Within RPBE//rev-vdW-DF2, CH3OH on the Ru(10-15) surface at a trimethylenemethane precoverage of 2.2 nm⁻² (1.35 nm² cell, tmm: trimethylenemethane) (remark: the same calculation in rev-vdW-DF2 missed its lab check on clean surfaces; the layer rearranges into a lower form than its reference; the layer has a lower arrangement that the search missed; the search may have missed a lower arrangement of the layer) is found to have an adsorption energy (negative if bound) of -0.10 eV and a change in adsorption energy from the clean surface (positive if weaker) of 0.31 eV.